Calculated properties

An O atom (neighbours Ga at 1.85 Å (which has 4 O), Ga at 1.88 Å (4 O), Zn at 1.94 Å (4 O)) in amorphous Ga-Zn oxide (Ga:Zn = 1:1) (defect-free, quenched sample 1, 1 eV broadening, energy scale calibrated to ZnO's measured peak) was studied in r2SCAN with a full core hole (remark: such values missed their lab check; a learned potential made the glass), where its O K-edge absorption threshold (taken at a cross-section of 0.25 Mb) equals 532.64 eV, its normalized first moment of the O K-edge XAS spectrum over 528–548 eV equals 538.76 eV, its oxygen K-edge absorption peak energy (1st of 2 peaks) equals 534.1 eV and its energy of the 2nd of 2 peaks in the O K-edge XANES equals 536.8 eV.

O at a vacancy of Al near Al on Zr's site in ZrAl (Cmcm, no. 63) was studied in r2SCAN + defect scattering theory (remark: not checked against measurements; may depend on the cell's size), where its orientationally averaged specific residual resistivity (dilute limit) equals 80.1 μΩ cm per at.%, its a-axis residual resistivity per atomic percent in the dilute limit equals 34.3 μΩ cm per at.%, its b-axis residual resistivity per atomic percent in the dilute limit equals 107 μΩ cm per at.% and its residual resistivity increase per at.% of defects along [001], dilute limit equals 99.4 μΩ cm per at.%.

Within harmonic transition-state theory on RPBE//rev-vdW-DF2, the reaction Ti(N(CH3)2)2Cl2* + SiI3* → Ti(N(CH3)2)2Cl* + SiClI3* on Si-terminated C49-TiSi2(021) (axes a < c < b) (remark: the surface itself rearranges; an adsorbate has partly split; further bonds break past the saddle) is found to have a lg(kf/s⁻¹) at 200 °C, site-normalised, unit coverages of 2.6, a lg(kf/s⁻¹) at 300 °C, site-normalised, unit coverages of 4.4 and a lg(kf/s⁻¹) at 400 °C, site-normalised, unit coverages of 5.7.

solid Sr(C9H10BN6)2 (C9H10BN6 has SMILES c1cnn([BH-](n2cccn2)n2cccn2)c1) (P21/c phase, molecular solid, 4 formula units in each primitive cell) was studied in PBE0-D4//rev-vdW-DF2 (remark: the same calculation in rev-vdW-DF2 missed its lab check on differences between like compounds), where its sublimation enthalpy ΔH_sub at 298 K equals 152.9 kJ mol⁻¹.

Within HSE06 on r2SCAN+rVV10 geometries, 4-layer GaS with AbbA CaaC BccB CbbC stacking (sites labeled bottom to top, uppercase for anions and lowercase for cations) (remark: not checked against measurements) is found to have a calculated Eg of 2.55 eV.

A Hf–O defect pair (Hf_La–O_i) in A-type La2O3 (charge 0, spin 1/2, about Cs symmetry, nucleus: La with 8 O at 2.38 to 2.97 Å, 2.97 Å from the atom with the most spin, mean of 2 alike) was studied in DD-PBE0 on HSE06 geometries (remark: this charge is never the stable one; the isotropic part lacks core polarization), where its ¹³⁹La isotropic hyperfine coupling constant equals -18.2 MHz and its anisotropic ¹³⁹La hyperfine coupling constant b (A∥ = a + 2b) equals -1.30 MHz.

Nb diffusing interstitially in RhSi (Pnma, no. 62) (lattice constants ordered as b < a < c) was studied in r2SCAN meta-GGA (remark: not checked against measurements), where its diffusion barrier along [010] equals 1.17 eV, its migration energy for three-dimensional diffusion equals 1.57 eV, its formation energy of the highest transition state for Nb migration, referenced to bulk Nb equals 4.92 eV, its ΔE (true interstitial − most stable form, on a host atom's site) equals 0.52 eV and its migration barrier for purely interstitial diffusion, without occupying a host lattice site equals 0.65 eV.

Within r2SCAN on r2SCAN+rVV10 geometries, the reaction Si-C + CH3OH → Si-OCH3 + H-C of one molecule with one Si-C bond in non-crystalline SiBCN with 8 atom % H (represented by Si28B24N54C8H10) (site selected as typical, Si–C distance 1.9 Å, first shell of 2 N and 2 C for the attacked Si, 2 B and 2 Si for the leaving C, Si–C–neighbor angles 95°, 115°, 130°) (remark: barely checked against measurements; the glass is a bond-switching model; other bonds change too; this glass's gap and easiest reactions may be those of defects; probably about 0.2 eV too low, to judge by coupled cluster on molecules; the attacked bond doesn't fully break) is found to have an energy of the activated complex relative to the free gas and the bare glass of 3.73 eV.